Task: estimate the HISS result for a (110)-oriented NiPt$_3$W surface in No. 15 (8.4 Å thick film).
Answer: near-Fermi-level density of states (DOS, window half-width ≈ 0.2 eV) 0.597 states/eV per atom

Task: estimate the DFT-r2SCAN result for a (110)-oriented film of ZnNi$_4$ (approx. thickness: 12 Å, orientation: {210} (parent cubic basis), substitution: Pt for outermost Ni).
Answer: near-Fermi-level density of states (DOS, window half-width ≈ 0.2 eV) 0.882 states/eV per atom, spin polarisation of the electronic states near the Fermi level -59.36 % and maximum local spin moment 0.699 μB

Task: estimate the DFT-PBEsol result for a (110)-oriented Ni$_2$MnSc$_3$ surface in No. 123 (4.4 Å thick film).
Answer: near-Fermi-level density of states (DOS, window half-width ≈ 0.2 eV) 0.966 states/eV per atom, spin polarisation of the electronic states near the Fermi level -19.98 % and maximum local spin moment 2.501 μB

Task: estimate the DFT-HSE06 result for PtNiCu6 in C2/m.
Answer: near-Fermi-level density of states (DOS, window half-width ≈ 0.2 eV) 0.253 states/eV per atom

Q: What does DFT-r2SCAN give for the (110) surface of Co4NiIn5 in P4/mmm (4.4 Å film)?
A: The near-Fermi-level density of states (DOS, window half-width ≈ 0.2 eV) is 0.532 states/eV per atom, the spin polarisation of the electronic states near the Fermi level is -32.70 % and the maximum local spin moment is 1.897 μB.

Task: estimate the DFT (LDA) result for Mn2ZnC in R3m.
Answer: near-Fermi-level density of states (DOS, window half-width ≈ 0.2 eV) 0.798 states/eV per atom, average band velocity magnitude at E$_F$ 2.217 10⁵ m/s, spin polarisation of the electronic states near the Fermi level 13.65 % and maximum local spin moment 1.697 μB

Task: estimate the DFT (LDA) result for a (110)-oriented NiY$_5$Se$_4$ surface in No. 87 (12.6 Å thick film).
Answer: near-Fermi-level density of states (DOS, window half-width ≈ 0.2 eV) 0.788 states/eV per atom

Q: What does DFT-r2SCAN give for a (10$\bar{1}$0)-oriented Ga$_3$FeNb$_2$ surface in No. 194 (13.1 Å thick film)?
A: The near-Fermi-level density of states (DOS, window half-width ≈ 0.2 eV) is 0.537 states/eV per atom, the spin polarisation of the electronic states near the Fermi level is -14.01 % and the maximum local spin moment is 2.135 μB.